Calculated properties

Crystal & Space group & Method & Bulk modulus [GPa] \\
\hline
Sr6Sc2Al4O15 & C2 & r2SCAN & 116 \\
MoPd5Au2 & I4/mmm & r2SCAN & 186 \\
Sr2NiUO6 & P21/c & r2SCAN+U & 130 \\
Sc4Au3Ga & R-3m & r2SCAN & 108 \\
Sr2La3Si7 & P-62m & r2SCAN & 64 \\
Ru2FeSi & P4/mmm & r2SCAN & 265 \\
Ag2PtF8 & C2/m & r2SCAN & 45 \\
Ca2Bi & I4/mmm & r2SCAN+rVV10 & 36 \\
Ti2Al & Cmcm & r2SCAN & 110 \\
layered perovskite K2MgF4 & - & r2SCAN & 54 \\
Sr4N2S & Cmcm & r2SCAN & 56 \\
KYbO2 & P63/mmc & r2SCAN & 92 \\